Computed values

formula & space group & system & method & result & observed \\
\hline
Y₃Li₄Ge₄ & Immm & on the lattice of Y3Cu4Ge4 & r²SCAN & incompressibility 85 GPa & - \\
Cu₃Ag₃In₂ & R3̄m & +3% biaxial strain in the (10-10) plane, other dimensions held & r²SCAN & avg. in-plane stress (+ = tension) 5.716 GPa & - \\
Ag & Fm-3m & -0.75% biaxial strain in the (110) plane & SCC-DFTB (tight binding) & calculated band gap 0.00 eV & unstrained Ag (Fm-3m): band gap 0 eV (a metal, no gap) \\
MgCo2Pd9 & I4/mmm & - & EAM (force field) & softest optical mode frequency at q = 0 (negative if unstable) 69.04 1/cm & - \\